Simulation summary

| Formula | Space group | Case | Theory | Result |
|---|---|---|---|---|
| Nb₆Mn₆BeSi₃As₂ | P2₁/m | - | DFT-r2SCAN | mean atomic volume 14.2 Å³ per atom |
| RhIrAl₂ | P4/mmm | (101) surface | DFT-r2SCAN | surface formation energy 2.38 J m⁻² |